DFT results

formula  symmetry  case  functional  result
YInSe3  P3m1  -  r2SCAN+D3(BJ)  unit-cell edge length a 4.145 Å; cell length c 9.667 Å
theta-TaN  -  Ta-site Ga (GaTa), 1 out of 18  r2SCAN meta-GGA  unit-cell edge length a 2.935 Å; cell length c 2.887 Å; mean dopant-site bond length (CN = 6) 2.319 Å; relative change in volume per atom 0.019 %
Ba2LaNbO6  C2/m  Ba-site Ca (CaBa), 1 out of 6  r2SCAN meta-GGA  unit-cell edge length a 10.42 Å; cell length b 6.089 Å; cell length c 6.081 Å; mean dopant-site bond length (CN = 5) 2.443 Å; relative change in volume per atom -2.015 %
Mn2Cr3AlSe8  R-3m  Se-site S (SSe) (next to 3 Cr and 1 Mn), 1 out of 16  r2SCAN meta-GGA  unit-cell edge length a 7.532 Å; cell length c 18.37 Å; mean dopant-site bond length (CN = 4) 2.455 Å; relative change in volume per atom -0.929 %
Fe3Al  P4/mmm  Fe-site Co (CoFe) (next to 4 Al and 10 Fe), 1 out of 24  DFT (PBEsol)  unit-cell edge length a 2.905 Å; cell length c 5.417 Å; mean dopant-site bond length (CN = 14) 2.619 Å; relative change in volume per atom -1.021 %
Mo2NiAl5  P4/mmm  Re substituting for Mo (next to 12 Al), 1 in 8  r2SCAN meta-GGA  unit-cell edge length a 3.742 Å; cell length c 8.148 Å; mean dopant-site bond length (CN = 12) 2.783 Å; relative change in volume per atom -0.488 %
chalcopyrite AgAlS2  -  Al-site Mo (MoAl), 1 out of 10  HSE06 hybrid DFT  unit-cell edge length a 5.737 Å; cell length c 10.47 Å; mean dopant-site bond length (CN = 4) 2.330 Å; relative change in volume per atom 0.622 %
Bi5SbTe9  P3m1  Bi-site Sn (SnBi) (site 4 of 5), 1 out of 15  r2SCAN+D3(BJ)  unit-cell edge length a 4.364 Å; cell length c 31.30 Å; mean dopant-site bond length (CN = 6) 3.095 Å; relative change in volume per atom -0.651 %